Calculated properties

With r2SCAN meta-GGA, we obtain for substitutional Ni on the Ga site at the P core of the Lomer edge dislocation in cubic GaP (F-43m) (Burgers vector 1/2⟨110⟩, line along ⟨110⟩, glide plane (001), core structure: 5/7 ring, one defect per 15.4 Å of line) (remark: this method missed its lab check in Si; may be much too strong, as the cell's other dislocations add to the shear; includes the potential of a charged line, which depends on the cell; the crystal between the cell's cores is strongly sheared) a binding energy to the dislocation (positive if they attract, Fermi level 0.34 eV above the valence band) of 0.71 eV and a binding energy to the dislocation (positive if they attract, Fermi level 1.14 eV above the valence band) of 1.14 eV.
Calculations on an As_N-B_Ga pair in α-GaN (charge 0, Cs symmetry, local vibrational mode: the highest of 5) with HSE06 at r²SCAN's lattice yield a harmonic wavenumber of 856 cm-1.